First-principles data

crystal; symmetry; case; functional; remark; result; measured
cubic nickel copper selenide (Ni4CuSe8); F-43m; (001) slab, slab thickness = 14.8 Å; LDA; -; calculated electronic band gap 0.00 eV; -
orthorhombic silver manganese titanium sulfide (AgMnTiS4); Imma; -; HSE; -; "electronic DOS in a window of about ±0.4 eV centered on the Fermi energy 0.227 states/eV per atom; max. atomic spin moment ms 3.831 μ_B"; -
scheelite-type LiBiF4; -; (101) slab, slab thickness = 9.6 Å; LDA; -; ionization potential (IP) 6.93 eV; -
tetragonal In3Sn intermetallic; I4/mmm; (100) slab, slab thickness = 4.7 Å; GGA-PBEsol; doubtful; electronic DOS in a window of about ±0.2 eV centered on the Fermi energy 0.608 states/eV per atom; -
monoclinic magnesium manganese chloride (Mg2MnCl6); C2/m; sheet, number of layers: 2; r2SCAN+rVV10; -; "avg. NN distance rNN 2.504 Å; thickness t measured between outermost atomic centres 8.620 Å; mean interlayer distance 5.845 Å"; -
beta-germanium nitride; -; Pt substitutional on Ge, 1 in every 12 substituted; DD-RSH-CAM; -; "calculated largest Eg near the Fermi energy 2.510 eV; calculated electronic gap between occupied and empty levels 2.510 eV"; -
Ba2ScAsO6; Fm-3m; Sn substituting for As, 1 in 4; optB88-vdW; doubtful; "total spin magnetic moment of the cell 0.005 μ_B; max. atomic spin moment ms 0.000 μ_B"; -
tetragonal scheelite BVO; -; (101) slab, slab thickness = 14.0 Å; HISS; doubtful: it includes the strain energy of another functional's geometry; γ_surf 0.26 J/m^2; -
orthorhombic magnesium yttrium sulfide (MgY2S4); Cmc2_1; neutral S self-interstitial, 42-atom host supercell, chemical potentials taken from the elemental phases; PET-MAD-S 1.6 (machine-learned potential); -; E_f 1.57 eV; -
tetragonal Ba4 Bi1 O1 Sb1; I4mm; (100) slab, slab thickness = 5.2 Å; r2SCAN+D4; -; ionization potential (IP) 2.25 eV; -
orthorhombic vanadium chromium boride (VCrB2); Amm2; Ti substitutional on vanadium, 1 in every 7 substituted; PET-OMat-S (machine-learned potential); -; substitutional energy -0.09 eV; -
monoclinic TaIr8Al27 intermetallic; C2/m; middle one of the dopant pairs; HSEsol; -; electronic DOS in a window of about ±0.4 eV centered on the Fermi energy 0.147 states/eV per atom; -
Ta4AlGe; I422; neutral Ta-on-Ge antisite, 24-atom cell, from the pure elements; r2SCAN+SOC; doubtful: it includes the strain energy of another functional's geometry; E_f 3.67 eV; -
ZrSi2O6; C2/c; (001) surface, 5.1 Å film; HSE; -; "avg. NN distance rNN 1.678 Å; slab thickness d between the centres of the outermost atoms 4.457 Å; closest atom–atom distance 1.615 Å"; -
tetragonal CoPd3 intermetallic; I4/mmm; -; GGA-PBEsol; -; volume 13.7 Å³ per atom; -
cubic NbMnIrAl intermetallic; F-43m; (110) slab, slab thickness = 10.7 Å; HISS; doubtful; EA 4.60 eV; -
cubic IrCu7 intermetallic; Fm-3m; neutral interstitial C atom, calculated in a cell of 32 atoms; r²SCAN; -; maximum host-atom displacement 0.123 Å; -
A15 Mo3Si; Pm-3n; Ir substituting for Mo, 1 in 24; SCAN+rVV10; -; electronic DOS in a window of about ±0.4 eV centered on the Fermi energy 0.491 states/eV per atom; -
rhombohedral SrCu3 intermetallic; R-3m; -; r²SCAN; -; "lattice parameter along the a axis 4.176 Å; c 15.74 Å"; -
rhombohedral PtAg2Cu3 intermetallic; R3m; (11-20) slab, slab thickness = 6.8 Å; HSE; -; electronic DOS in a window of about ±0.2 eV centered on the Fermi energy 0.253 states/eV per atom; -
ZrTiSn2S4Se4; P-1; -; r2SCAN+D3(BJ); -; avg. distance from Ti to its 6 NNs 2.517 Å; -
orthorhombic C2 Cs1 O2 Rb1; Cmcm; -; vdW-DF-C09; doubtful: it includes the strain energy of another functional's geometry; formation energy from the elements -0.96 eV/atom; -
tetragonal calcium iridium nickel phosphide (CaIrNiP2); I-4m2; Te substitutional on P, 1 in every 10 substituted; rVV10; doubtful: it includes the strain energy of another functional's geometry; substitutional energy 0.98 eV; -
wolframite-type ScTaO4; P2/c; Re substituting for Ta, 1 in 4; MN15; doubtful; calculated largest Eg near the Fermi energy 3.895 eV; -
rhombohedral CoPt3 intermetallic; R-3m; (11-20) slab, slab thickness = 4.1 Å; optB88-vdW; -; calculated electronic band gap 0.00 eV; -
fcc palladium; -; (111) slab, slab thickness = 17.9 Å; GGA-PBEsol; -; work function φ 5.37 eV; work function = 5.16 eV (single crystal, (111) face)
rock-salt plutonium monobismuthide; -; (110) slab, slab thickness = 11.1 Å; GGA-PBEsol; not the ground state; calculated electronic band gap 0.00 eV; -
tetragonal zirconium tantalum silicide (ZrTaSi); I4/mmm; (001) slab, slab thickness = 21.9 Å; LDA; -; work function φ 3.37 eV; -
zirconium rhodium nitride (Zr3RhN); -; (110) film, roughly 9 angstroms thick, using the ordered phase's crystallographic axes, outermost zirconium atoms replaced by hafnium; r²SCAN; -; work function φ 3.43 eV; -
trigonal Sr6Pt2Au intermetallic; P-31m; (10-11) slab, slab thickness = 9.5 Å; HSE; -; electronic DOS in a window of about ±0.2 eV centered on the Fermi energy 0.477 states/eV per atom; -
hexagonal Mg2PtSn intermetallic; P6_3/mmc; -; r2SCAN+SOC; -; volume 19.4 Å³ per atom; -
triclinic Ge1 O16 Si3 Sr8; P1; -; SevenNet-0+D3(BJ) (machine-learned potential); -; "GH 44.28 GPa; isotropic Young's modulus in the Voigt–Reuss–Hill (VRH) scheme 113.3 GPa; maximum zone-centre phonon frequency ω_max of the modelled cell 924.0 cm⁻¹; ΔH_mix relative to Sr2SiO4 (P21/c) and Sr2GeO4 (P21/c) 3.112 meV per atom; Poisson's ratio (Hill) 0.280; polycrystalline longitudinal elastic wave velocity vl 5.604 km/s"; -